Computed values

Crystal & Symmetry & Theory & ΔH$_f$ [eV atom⁻¹] \\
\hline
ordered Y$_2$PTe$_{0.75}$Se$_{0.25}$ & Imm2 & r2SCAN meta-GGA & -1.88 \\